First-principles data

| compound | symmetry | functional | result |
|---|---|---|---|
| Hg$_{4}$NiF$_{10}$ | No. 12 | r2SCAN+U shifted to the HSE06 gap | refractive index n$_{b}$ at 589 nm 1.78; refractive index for 589 nm light polarised at an angle of 36° to the a-axis 1.81; index of refraction at 589 nm for light polarized 47° from the c-axis 1.83 |
| Ca(ClO4)2·4H2O | P-1 | r2SCAN+rVV10 shifted to the HSE06 gap | index of refraction at 589 nm for light polarized 47° from the c-axis 1.55; refractive index for 589 nm light polarised at an angle of 32° to the a-axis 1.56; refractive index at 589 nm in a direction 42° from the b axis 1.57 |
| Rb$_{2}$TiSe$_{2}$S | No. 2 | r2SCAN+rVV10 shifted to the HSE06 gap | refractive index for 589 nm light polarised at an angle of 9° to the a-axis 2.06; refractive index at 589 nm in a direction 34° from the b axis 2.35; index of refraction at 589 nm for light polarized 30° from the c-axis 2.41 |
| Rb4La3BiS8 | R-3m | r2SCAN+rVV10 shifted to the HSE06 gap | RI at 589 nm (polarization ⊥ c) 2.44; refractive index at 589 nm for light polarized along c 2.26 |
| LaCuTeS | No. 166 | r2SCAN+rVV10 shifted to the HSE06 gap | RI at 589 nm (polarization ⊥ c) 3.35; refractive index at 589 nm for light polarized along c 3.16 |
| Hf2Pt2GaBi | I-42d | r2SCAN shifted to the HSE06 gap with spin–orbit coupling | RI at 589 nm (polarization ⊥ c) 5.20; refractive index at 589 nm for light polarized along c 5.29 |
| CeI2Br6 | C2/c | r2SCAN+rVV10 shifted to the HSE06 gap | refractive index n along [100] at λ = 589 nm 1.93; refractive index n$_{b}$ at 589 nm 2.35; refractive index at 589 nm normal to the ab plane 2.41 |
| EuBiV$_{2}$O$_{8}$ | No. 119 | r2SCAN shifted to the HSE06 gap | RI at 589 nm (polarization ⊥ c) 2.05; refractive index at 589 nm for light polarized along c 2.31 |